We ran r2SCAN on polar o-HfO₂ co-doped on the cation sublattice with In (3.12%) and Nb (3.12%) (stress-free, one Hf₃₀InNbO₆₄ SQS, homogeneous ferroelectric reversal along the tetragonal-mediated path) (remark: the same calculation in r2SCAN+rVV10 missed its lab check; real films switch at far lower fields) and found that its homogeneous-switching coercive field from the path's steepest slope, forward is 17.3 MV/cm and its intrinsic switching field from the maximum slope of the energy path, backward is 16.8 MV/cm. We ran PBEsol on Lu-substituted wurtzite AlN (8.33% cation-site substitution) (uniform switching path through layered-hexagonal, (0001) film, ε_biax = +2%, one quasirandom Al₄₄Lu₄N₄₈ cell) (remark: the same calculation in r2SCAN+rVV10 missed its lab check; real films switch at far lower fields) and found that its homogeneous-switching coercive field from the path's steepest slope, forward is 23.5 MV/cm and its intrinsic switching field from the maximum slope of the energy path, backward is 23.5 MV/cm. We ran r2SCAN+rVV10 on the polar Pca2₁ phase of ZrO₂ with 3.12 cat.% Ca and compensating vacancies on 1.56% of O sites (Zr₃₁CaO₆₃ SQS (one configuration), (001) film strained biaxially by +3%, collective polarization reversal, anions crossing the cation planes, Pbcm-mediated) (remark: this method missed its lab check; real films switch at far lower fields) and found that its homogeneous-switching coercive field from the path's steepest slope, forward is 14.0 MV/cm and its intrinsic switching field from the maximum slope of the energy path, backward is 14.0 MV/cm. When wurtzite AlN alloyed with Zn at 2.08% of the metal sites and O at 2.08% of the non-metal sites (0 GPa, one Al₄₇ZnN₄₇O quasirandom supercell, spatially uniform +P to −P switching through P6_3/mmc) is calculated with r2SCAN+rVV10 (remark: this method missed its lab check; real films switch at far lower fields), the homogeneous-switching coercive field from the path's steepest slope, forward is 31.7 MV/cm and the intrinsic switching field from the maximum slope of the energy path, backward is 31.6 MV/cm. We ran r2SCAN on Hf₀.₂₅Zr₀.₇₅O₂, polar orthorhombic phase (Pca21) (stress-free, one SQS (Zr₂₄Hf₈O₆₄), homogeneous switching, polar layers become spacers and spacers become polar) (remark: the same calculation in r2SCAN+rVV10 missed its lab check; another path to the same state is lower; real films switch at far lower fields) and found that its homogeneous-switching coercive field from the path's steepest slope, forward is 13.8 MV/cm and its intrinsic switching field from the maximum slope of the energy path, backward is 13.8 MV/cm. We ran PBEsol on the polar Pca2₁ phase of Hf₀.₅Zr₀.₅O₂ with 6.25 cat.% La and compensating vacancies on 1.56% of O sites (film orientation (001), biaxial strain -2%, one Hf₁₅Zr₁₅La₂O₆₃ SQS, switching path: uniform, polar ↔ spacer layer swap) (remark: the same calculation in r2SCAN+rVV10 missed its lab check; real films switch at far lower fields) and found that its homogeneous-switching coercive field from the path's steepest slope, forward is 10.6 MV/cm and its intrinsic switching field from the maximum slope of the energy path, backward is 4.4 MV/cm. When polar o-HfO₂ co-doped on the cation sublattice with Lu (3.12%) and Nb (3.12%) (fully relaxed, one Hf₃₀LuNbO₆₄ SQS, uniform shift-across (SA) switching path through Pbcm, O passing through the cation planes) is calculated with LDA (remark: the same calculation in r2SCAN+rVV10 missed its lab check; real films switch at far lower fields), the homogeneous-switching coercive field from the path's steepest slope, forward is 21.7 MV/cm and the intrinsic switching field from the maximum slope of the energy path, backward is 21.4 MV/cm. When Mg-Hf co-doped wurtzite AlN with 8.33% Mg and 8.33% Hf on the cation sites (0 GPa, one Al₄₀Mg₄Hf₄N₄₈ quasirandom supercell, spatially uniform +P to −P switching through P6_3/mmc) is calculated with LDA (remark: the same calculation in r2SCAN+rVV10 missed its lab check; real films switch at far lower fields), the homogeneous-switching coercive field from the path's steepest slope, forward is 18.2 MV/cm and the intrinsic switching field from the maximum slope of the energy path, backward is 17.1 MV/cm. When Sr-Zr co-doped wurtzite GaN with 8.33% Sr and 8.33% Zr on the cation sites (0 GPa, one Ga₄₀Sr₄Zr₄N₄₈ quasirandom supercell, spatially uniform +P to −P switching through P6_3/mmc) is calculated with LDA (remark: the same calculation in r2SCAN+rVV10 missed its lab check; real films switch at far lower fields), the homogeneous-switching coercive field from the path's steepest slope, forward is 33.0 MV/cm and the intrinsic switching field from the maximum slope of the energy path, backward is 29.9 MV/cm. When polar o-Hf₀.₅Zr₀.₅O₂ co-doped with cation-site Ta (6.25%) and anion-site N (3.12%) (fully relaxed, one Hf₁₅Zr₁₅Ta₂O₆₂N₂ SQS, uniform shift-across (SA) switching path through Pbcm, O passing through the cation planes) is calculated with r2SCAN+rVV10 (remark: this method missed its lab check; real films switch at far lower fields), the homogeneous-switching coercive field from the path's steepest slope, forward is 16.1 MV/cm and the intrinsic switching field from the maximum slope of the energy path, backward is 16.0 MV/cm. When polar orthorhombic (Pca21) HfO2 with Al on 3.12% of the cation sites, Gd on 3.12% of the cation sites and compensating vacancies on 1.56% of the O sites (stress-free, one quasi-random Hf30AlGdO63 cell, uniform polarization reversal through the tetragonal structure) is calculated with r2SCAN (remark: the same calculation in r2SCAN+rVV10 missed its lab check; the tetragonal structure is distorted; real films switch at far lower fields), the homogeneous-switching coercive field from the path's steepest slope, forward is 18.3 MV/cm and the intrinsic switching field from the maximum slope of the energy path, backward is 13.1 MV/cm. When HfO₂, polar orthorhombic phase (Pca21) ((111) thin film, +3% biaxial misfit strain, collective polarization reversal passing through the tetragonal structure) is calculated with PBEsol (remark: the same calculation in r2SCAN+rVV10 missed its lab check; the tetragonal structure is no minimum here, so the path may pass by others; real films switch at far lower fields), the homogeneous-switching coercive field from the path's steepest slope, forward is 9.1 MV/cm and the intrinsic switching field from the maximum slope of the energy path, backward is 9.1 MV/cm. When wurtzite GaN with Y on 33.3% of the cation sites ((0001) film at +2% biaxial strain, one quasi-random Ga32Y16N48 cell, uniform polarization reversal through the layered hexagonal structure) is calculated with r2SCAN+rVV10 (remark: this method missed its lab check; real films switch at far lower fields), the homogeneous-switching coercive field from the path's steepest slope, forward is 23.5 MV/cm and the intrinsic switching field from the maximum slope of the energy path, backward is 23.6 MV/cm. When the polar Pca2₁ phase of ZrO₂ with 3.12 cat.% Mg and compensating vacancies on 1.56% of O sites ((001) film, -3% biaxial strain, Zr₃₁MgO₆₃ SQS cell, homogeneous polarization switching via the tetragonal phase) is calculated with PBEsol (remark: the same calculation in r2SCAN+rVV10 missed its lab check; real films switch at far lower fields), the homogeneous-switching coercive field from the path's steepest slope, forward is 8.4 MV/cm and the intrinsic switching field from the maximum slope of the energy path, backward is 8.4 MV/cm. When In-substituted wurtzite GaN (33.3% cation-site substitution) (uniform switching path through layered-hexagonal, (0001) film, ε_biax = +1%, one quasirandom Ga₃₂In₁₆N₄₈ cell) is calculated with LDA (remark: the same calculation in r2SCAN+rVV10 missed its lab check; real films switch at far lower fields), the homogeneous-switching coercive field from the path's steepest slope, forward is 37.9 MV/cm and the intrinsic switching field from the maximum slope of the energy path, backward is 38.7 MV/cm. We ran PBEsol on polar orthorhombic (Pca21) Hf0.5Zr0.5O2 with Ca on 3.12% of the cation sites and compensating vacancies on 1.56% of the O sites ((001) film at 0% biaxial strain, one quasi-random Zr16Hf15CaO63 cell, uniform polarization reversal with the polar and spacer layers swapping roles) (remark: the same calculation in r2SCAN+rVV10 missed its lab check; real films switch at far lower fields) and found that its homogeneous-switching coercive field from the path's steepest slope, forward is 10.4 MV/cm and its intrinsic switching field from the maximum slope of the energy path, backward is 9.7 MV/cm.